First-principles data

Formula & Space group & System & Theory & Result \\
\hline
Zr2SSe3 & - & sheet & HSE06@PBE & ionization potential 6.22 eV \\
Sr2In & P-62m & - & HSE06 hybrid DFT & formation energy -0.34 eV per atom \\
Y3Au2Mg3 & P-62m & - & PET-OMat-S (machine-learned potential) & formation energy -0.51 eV per atom \\
BaFeRhO$_6$ & P312, #149 & at a pressure of 1.5 GPa & CHGNet 0.3.0 (machine-learned potential) & shear modulus (Hill average) 24.73 GPa; Young's modulus (Hill average) 66.85 GPa; elastic constant C11 116.0 GPa; elastic constant C12 61.89 GPa; elastic constant C13 58.90 GPa; elastic constant C33 90.26 GPa \\
ZrCo$_5$ & F-43m, #216 & - & MACE-MPA-0 (machine-learned potential) & volume 12.8 Å³ per atom \\
Al$_5$N$_2$As$_2$Sb & Cm, #8 & - & r2SCAN meta-GGA & volume 17.5 Å³ per atom \\
Mn$_2$Fe$_5$Pd & P4mm, #99 & - & r2SCAN meta-GGA & net magnetic moment 2.60 μB per atom \\
Hf$_3$NiN & Cmcm, #63 & - & PET-OMAD-S (machine-learned potential) & bulk modulus 164 GPa \\